We ran r2SCAN+D4 on Si2Te3 (P-31m) and found that its G is 14 GPa and its Young's modulus is 37 GPa. When the NaSbTe2(10-17) surface (R-3m) is calculated with r2SCAN+rVV10, the surface energy per unit area is 0.38 J/m2. We ran r2SCAN+rVV10 on the (101) surface of LaPt2Si2 (P4/nmm) and found that its surface energy per unit area is 1.66 J/m2. We ran r²SCAN on the YbMn2Sb2(10-10) surface (P-3m1) and found that its work function is 3.24 eV. We ran r2SCAN+rVV10 on Au4Sn (C2/m) (remark: with most of the surface rearranged) and found that its particle elongation (Gibbs–Wulff construction) is 1.04, its flatness of the Wulff construction is 1.04, its dominant facet family's share of the equilibrium crystal shape (ECS) area is 22 %, its area-averaged γ of the equilibrium crystal shape (ECS) is 0.921 J/m2, its nanoparticle formation energy (size 5 nm) is 0.122 eV atom⁻¹ and its Wulff crystal sphericity is 0.96. We ran r²SCAN on a neutral vacancy on the O sublattice (V_O) in Y2IrO6 (P2_1/c) and found that its vacancy-induced change in total magnetic moment is 2.59 Bohr magnetons. We ran r²SCAN on ScNiBN (P4/nmm) and found that its net magnetization is 0.00 Bohr magnetons per atom. We ran r²SCAN on NbVC (P3m1) and found that its density is 6.90 g/cc, its signed distance to the hull of all other phases (positive above) is 74 meV/atom, its cohesion energy is 6.75 eV atom⁻¹ and its DOS at the Fermi level is 0.32 per eV per atom. When the (10-2) surface of CaAl(HAsO4)(AsO4)·2H2O (P21) is calculated with r2SCAN+rVV10, the surface energy per unit area is 0.71 J/m2. We ran the study of adsorption in HSE06+D4 (starting from r2SCAN's structures) on the NaCd4As3(0001) surface (R-3m) and found that its energy of adsorption of CO from the D4-corrected HSE06 hybrid functional is -0.26 eV. When PrP (Fm-3m) is calculated with r2SCAN+rVV10, the density is 5.44 g/cc and the DOS at the Fermi level is 0.084 per eV per atom. Experimentally, it has a density of 5.72 g/cm³. When rhombohedral LaFeO3 (R-3c) is calculated with HSE06, the maximum magnetic moment on an individual atom is 3.97 Bohr magnetons, the magnetisation μ0M is 0.00 T and the min(E_non-FM) − EFM is -227 meV per magnetic atom. In experiments on LaFeO3 (Pnma), the ordered moment is 4.6 μB (for Fe) and the saturation magnetisation is 0.008294 T (weak ferromagnetism of canted antiferromagnet).